Crystal & System & Functional & Remark & Result \\
\hline
interfacial Cu in coherently matched Rh(111)/Ru(0001) & solute coverage 1 atom per 0.75 nm², 1:1 coincidence cell, 0° rotation, Ru strained -0.6% and -0.6% & r²SCAN & not checked against measurements; an idealized interface, with no sites tried inside the Ru; the host has moments that may be an artifact; the conductor would break within itself first & solute segregation energy from a bulk Rh substitutional site to the Ru fracture surface (negative = favourable) 0.19 eV \\
Cu-segregated Rh(111)/wz-AlN(000-1) coincidence interface, N-terminated & area per solute 0.75 nm², supercell with 4:3 surface cells, rotation angle 30°, in-plane strains in AlN of -0.1% and -0.1% & r²SCAN & not checked against measurements; an idealized interface, with no sites tried inside the AlN; includes a transfer of charge that parted faces wouldn't have & free-surface segregation energy of a solute from a substitutional site in bulk Rh to the AlN fracture surface (negative if bound) -0.42 eV \\